Simulation summary

## pristine NiAl(110) after an uptake of 4.3 Cl atoms nm⁻², recoil ejection of Cl from the surface, kick along the outward normal to the Cl atom, which has 1 Cl-Ni and 1 Cl-Al bonds to the surface and is outermost, 0.92 nm² cell at 0 K, one trajectory after a recoil of 4.006 eV
r2SCAN molecular dynamics results
magnetic moment within the Cl's atomic spheres (at 13.01 fs): 0.00 μB
magnetic moment within the Cl's atomic spheres (at 24.18 fs): 0.00 μB
magnetic moment within the Cl's atomic spheres (at 39.81 fs): 0.00 μB
magnetic moment within the Cl's atomic spheres (at 55.18 fs): 0.00 μB
magnetic moment within the Cl's atomic spheres (at 76.79 fs): 0.00 μB
magnetic moment within the Cl's atomic spheres (at 100.16 fs): 0.37 μB

## (100) germanium substrate, originally bare with buckled dimers in a p(2×2) pattern, that has taken up 6.3 × 10¹⁴ Cl atoms cm⁻², recoil ejection of Cl from the surface, outermost Cl atom with 1 Cl-Ge bond to the surface, 4.026 eV recoil along the outward surface normal, 1.28 nm² cell, 0 K, single trajectory
r2SCAN molecular dynamics results
magnetic moment within the Cl's atomic spheres (at 13.21 fs): 0.00 μB
magnetic moment within the Cl's atomic spheres (at 25.29 fs): 0.00 μB
magnetic moment within the Cl's atomic spheres (at 43.78 fs): 0.00 μB
magnetic moment within the Cl's atomic spheres (at 68.38 fs): 0.46 μB
magnetic moment within the Cl's atomic spheres (at 99.64 fs): 0.51 μB